Calculated properties

compound	system	method	remark	result
InGaZnO4 in the amorphous phase	O atom (neighbours Ga at 1.84 Å (which has 3 O), Zn at 1.95 Å (5 O), Zn at 1.98 Å (5 O); 2.53 Å from the defect) at an O vacancy (charge 0; the missing O was bonded to 1 In, 1 Ga and 2 Zn; nearest metals Ga at 1.5 Å, Zn at 1.7 Å, In at 2.3 Å, Zn at 2.6 Å and Zn at 3.3 Å)	r²SCAN with a full core hole	such values missed their lab check; a learned potential made the glass	change in oxygen K-edge X-ray absorption onset energy from that of the same atom without the defect -0.20 eV; O K-edge absorption centroid shift relative to the same atom without the defect 0.12 eV
amorphous indium-zinc oxide (1:3 In:Zn)	O atom (of those within 4 Å) whose 1s level changes most at an O vacancy (charge +2)	LAK with a full core hole on r²SCAN geometries	such values missed their lab check; a learned potential made the glass; some sites include a lasting rearrangement of the glass	mean change in the oxygen K-edge X-ray absorption onset energy of the same atom on introducing the defect (4 sites coordinated to 2 In and 2 Zn) -0.20 eV; mean change in the oxygen K-edge X-ray absorption onset energy of the same atom on introducing the defect (6 sites coordinated to 1 In and 3 Zn) 0.05 eV; shift of the onset of the O K-edge absorption (relative to the same atom without the defect, mean over the 3 sites where it's bonded to 4 Zn) -0.51 eV; O K-edge absorption centroid shift relative to the same atom without the defect, averaged over 16 sites -0.06 eV; O K-edge absorption centroid shift relative to the same atom without the defect, minimum over 16 sites -0.38 eV; ΔE_centroid (O K-edge XAS, same atom with defect minus without, max over 16 sites) 0.30 eV
amorphous mixed oxide of indium, gallium and zinc in the atomic proportions 1:1:2	O atom (neighbours Ga at 1.83 Å (which has 4 O), Zn at 2.16 Å (5 O), Zn at 2.18 Å (5 O), In at 2.19 Å (5 O); 3.35 Å from the defect) at an O vacancy (charge +2; the missing O was bonded to 2 In and 2 Zn; nearest metals Zn at 1.7 Å, In at 2.6 Å, Ga at 3.0 Å, Zn at 3.1 Å and Zn at 3.2 Å)	r²SCAN with half a core hole	such values missed their lab check; a learned potential made the glass; includes a lasting rearrangement of the glass	change in oxygen K-edge X-ray absorption onset energy from that of the same atom without the defect -0.64 eV; O K-edge absorption centroid shift relative to the same atom without the defect -0.01 eV
amorphous In-Ga oxide (In:Ga = 1:1)	O atom (neighbours Ga at 1.83 Å (which has 4 O), Ga at 1.92 Å (4 O), In at 2.12 Å (5 O); 3.94 Å from the defect) at an O vacancy (charge +2; the missing O was bonded to 1 In and 2 Ga; nearest metals Ga at 1.7 Å, Ga at 1.8 Å, In at 2.1 Å, Ga at 3.0 Å and Ga at 3.2 Å)	r²SCAN with a full core hole	such values missed their lab check; a learned potential made the glass	change in oxygen K-edge X-ray absorption onset energy from that of the same atom without the defect 0.39 eV; O K-edge absorption centroid shift relative to the same atom without the defect -0.32 eV